Calculated properties

r2SCAN-D4/SMD//B3LYP-D4 gives the aqueous cleavage of the Si-C bond of Si(OSiH3)3-CH3 (a cluster model of a low-k organosilicate) by F⁻ with NH4⁺ (3 further explicit waters, etchant at 1 mol/L, its parts already together, an alternative to the lowest path found, associative path) (remark: this method missed its lab check) an overall free-energy barrier ΔG‡ (25 °C, largest climb from the reactants or any earlier minimum) of 169.2 kJ/mol.
ωB97M-V/SMD//B3LYP-D4 gives the aqueous cleavage of the Ga-O bond of [Ga(H2O)5-OH2]³⁺ by water (3 further explicit waters, in pure water, water exchange) (remark: this method missed its lab check; continuum solvation is poor at so high a charge; ωB97M-V's barriers on metals are below measured ones) an overall free-energy barrier ΔG‡ (25 °C, largest climb from the reactants or any earlier minimum) of 52.5 kJ/mol and a per-bond log10 TST rate (rate in s⁻¹) in water alone at T = 25 °C of 3.6.
LC-ωPBE-D3(BJ)/SMD//B3LYP-D4 gives Ge–Ge bond cleavage in Ge(GeH3)(OH)2-GeH3 (Ge cluster model) by H2O, assisted by HF, in aqueous solution (3 further explicit waters, etchant at 1 mol/L, direct path with no adduct) (remark: this method missed its lab check; ωB97M-V's barriers for Ge and SiGe are far above those from measured etch rates) an overall free-energy barrier ΔG‡ (25 °C, largest climb from the reactants or any earlier minimum) of 160.6 kJ/mol and a decadic logarithm of the Eyring–Polanyi rate per bond in s⁻¹ at 25 °C with etchant at 1 mol dm⁻³ of -15.3.
ωB97M-V/SMD//B3LYP-D4 predicts that the aqueous cleavage of the Ti-O bond of Ti(OH)3-OSi(OH)3 (a cluster model of a silicate of Ti) by HF (3 further explicit waters, etchant at 1 mol/L, a path on which the metal first binds the new group) (remark: this method missed its lab check; the metal has fewer neighbors than in many solids, so may react far more easily than its film; the metal may hold too few waters; ωB97M-V's barriers on metals are below measured ones; forms with a further bridge, which can be much lower, were left out) has an overall free-energy barrier ΔG‡ (25 °C, largest climb from the reactants or any earlier minimum) of 35.8 kJ/mol and a decadic logarithm of the Eyring–Polanyi rate per bond in s⁻¹ at 25 °C with etchant at 1 mol dm⁻³ of 6.5.